First-principles data

LiHfON (P4/mmm) by HSE06 => atomic volume 10.2 Å³/atom